Simulation summary

## GeCl4 adsorbed on single-layer MoS2 without a substrate, undissociated, 0.72 molecules/nm²
ωB97M-V//r2SCAN+rVV10 results
remark: not checked against measurements
Ead (negative values indicate attraction to the surface): -0.49 eV

## gas-phase reaction SiCl(CH3)3 + SiH(OSiH3)3 → SiH(CH3)3 + SiCl(OSiH3)3, second reactant: a molecular model of a hydride; surface modeled: silica
transition-state theory with Eckart tunneling on r2SCAN-D4//ωB97X-D3(BJ) results
remark: not checked against measurements
log10 k_HPL at 100 °C (k in cm³/molecule/s): -39.1
log10 k_HPL at 200 °C (k in cm³/molecule/s): -34.2
log10 k_HPL at 300 °C (k in cm³/molecule/s): -30.9
log10 k_HPL at 400 °C (k in cm³/molecule/s): -28.6

## amorphous In-Ga-O with In:Ga = 1:5, Ga atom (bonded to 4 O; 3.37 Å from the defect) at interstitial H (charge -1; as a hydroxyl; nearest metals Ga at 2.5 Å, Ga at 2.5 Å, Ga at 2.7 Å, Ga at 3.0 Å and Ga at 3.1 Å)
HSE06 on r2SCAN geometries results
remark: such values missed their lab check; a learned potential made the glass; metals trap two of the electrons, and in HSE06 such forms are almost never as stable as charge +1; includes a lasting rearrangement of the glass
C_Q(⁷¹Ga): -14.7 MHz

## a-In–Ga–Zn–O with cation ratio In:Ga:Zn = 1:1:4, O atom (neighbours Ga at 1.81 Å (which has 4 O), Zn at 1.94 Å (4 O), Ga at 1.98 Å (4 O); 2.94 Å from the defect) at an O vacancy (charge 0; the missing O was bonded to 1 In, 1 Ga and 2 Zn; nearest metals Ga at 1.6 Å, Zn at 1.7 Å, In at 2.4 Å, Zn at 2.6 Å and Zn at 3.3 Å), 1 eV line broadening, absolute energy scale set by the measured peak of ZnO
LAK with a full core hole on r2SCAN geometries results
remark: not checked against measurements; a learned potential made the glass
maximum cross-section σ_max of the 1st of 3 O K-edge absorption peaks: 0.72 Mb
O K-edge absorption cross section at the 2nd of 3 peaks: 1.04 Mb
peak absorption cross section σ_peak at the oxygen K edge (3rd peak out of 3): 0.38 Mb

## H-terminated Si(001)-(2×1) under +1.5% in-plane strain, reaction H* + H* → H2(g) (recombinative desorption) at the two atoms of one dimer (Si-H and Si-H), surface supercell of 2.44 nm²
HSE06-D3(BJ)//r2SCAN+rVV10 with a ωB97M-V cluster correction results
remark: r2SCAN+rVV10 missed its lab check on barriers
activation energy: 2.85 eV
Ea,rev (from adsorbed products): 0.62 eV

## CCl2 + CCl2 dissociation channel of the isolated C2Cl4 molecule, parent molecule: tetrachloroethylene
CCSD(T)//ωB97X-D3(BJ) results
remark: not checked against measurements
bond dissociation energy at 0 K: 4.85 eV

## surface reaction Al(N(CH3)2)3(ads) + TiCl4(ads) → Al(N(CH3)2)3Cl(ads) + TiCl3(ads) on Al-terminated Al3Ti(110)
harmonic transition-state theory on r2SCAN+rVV10//rev-vdW-DF2 results
remark: the same calculation in rev-vdW-DF2 missed its lab check on barriers; may include the slab's own magnetism
log10 of the reverse reaction rate per site in s⁻¹ at unit coverages and 300 °C: 6.0

## solid Ir(C5H6ClO2)3 (C5H6ClO2 has SMILES CC(=O)C(Cl)=C(C)[O-]), molecular crystal, space group C2/c, Z = 2 in the primitive cell, hypothetical structure based on the Fe analogue
r2SCAN+rVV10//rev-vdW-DF2 results
remark: the same calculation in rev-vdW-DF2 missed its lab check on differences between like compounds
vibrationless sublimation energy Δ_subE at 0 K: 154.0 kJ mol⁻¹
approximate solid-to-gas enthalpy change at 298 K (static energy change − 2RT): 149.0 kJ mol⁻¹

## α-cristobalite SiO2(101) surface with 4.9 single silanol groups per nm², O atom (in C6H19GaHfN3O2; bonded to Ga and Hf) of the adsorbed product of the step Ga-O-H* + Hf(NMe2)4 → Ga-O-Hf(NMe2)3* + HNMe2 (earlier: GaMe3 binds at O-H and loses Me as CH4, then H2O replaces the grafted group's Me with OH, releasing CH4 (twice)), θ = 0.61 nm⁻²
HSE06 ΔSCF on r2SCAN+rVV10 geometries results
remark: not checked against measurements; the product may have lower forms
O 1s BE shift from O with 2 bonded H neighbors in H2O vapor: -3.87 eV

## low-density amorphous InGaZnO4 (4.75 g/cm³), Ga atom (bonded to 4 O at 1.81 to 1.89 Å) (the 3rd highest in coupling of 4 such), melt-quench model no. 8, without defects
HSE06 on r2SCAN geometries results
remark: such values missed their lab check; a learned potential made the glass; the sign means little, as η is near 1
C_Q(⁷¹Ga): 10.1 MHz

## amorphous Al2O3 surface bearing 7.2 OH groups per nm², reaction O-[C4H12NSi]* + HfCl4 → O-HfCl3* + [C4H12NSi]Cl at a full inhibitor layer of bis(dimethylamino)dimethylsilane (bound by SiMe2(NMe2)2 + H* → SiC4H12N* + C2H7N; 1.8 per nm²), less one molecule per cell,, lateral cell area 1.11 nm², under 10 Pa of gas
transition-state theory on HSE06-D3(BJ)//r2SCAN+rVV10 results
remark: not checked against measurements; an unconfirmed saddle; one patch of a glass that a learned potential made; the slab has a lower form; with estimated vibrations
log10 k_fwd (k_fwd in s⁻¹, adsorbed reactant) at 250 °C: -13.8

## substitutional P at the Ni site 0.3 Å below the Ni/Si-terminated NiSi(111) surface, off-site relaxation of P, indices for a cell with b < a < c
RPBE on rescaled rev-vdW-DF2 geometries results
remark: the same calculation in rev-vdW-DF2 missed its lab check on pure metals
reaction energy for substituting P for Ni, consuming PH3(g) and releasing 3/2 H2(g) and ferromagnetic Ni(s): 0.49 eV
energy of segregation from the corresponding site 4.0 Å deep to this site (negative if favorable): -2.16 eV